Simulation summary

DFT-r2SCAN predicts that ordered Rb0.5Li0.5FeO2 (P-62c, #190) has a site magnetic moment (max.) of 3.49 μB, a magnetic polarization J of 0.00 T and a lowest energy among non-FM spin configurations, referenced to FM of -451 meV per magnetic atom.
DFT-r2SCAN gives ReRu2B5 (P-6m2) an atomic volume of 9 Å³ per atom.
DFT-PBE gives Pd2RuSc6 (P-62m, #189) a theoretical density of 5.25 g/cm³, an energy relative to the most stable decomposition products of 43 meV per atom, an E_coh per atom of 4.87 eV/atom and a N(EF) of 1.63 per eV per atom.
r²SCAN+D4 gives Th2ScAgSe6 (P21/c, #14) an E_form of -1.7 eV/atom.
r²SCAN+U predicts that calcium ferrate(IV) (R-3c, #167) has a theoretical density of 4.46 g/cm³ and a N(EF) of 0.11 per eV per atom.
r²SCANh predicts that Y2CaS4 (Pnma, #62) has a magnetization M of 0.0 μB per atom.
r²SCAN+D4 predicts that silver thiophosphate (P63mc, #186) has an E_form of -0.2 eV/atom.
DFT-r2SCAN gives In2Ag7Gd3 (I4/mmm, #139) a magnetization M of 0.6 μB per atom.